Simulation summary

A15 IrMo<sub>3</sub>, gallium substitutional on iridium, 1/8 substitution by HISS -> density of states N(E) averaged over approximately E<sub>F</sub> ± 0.4 eV 0.759 states/eV per atom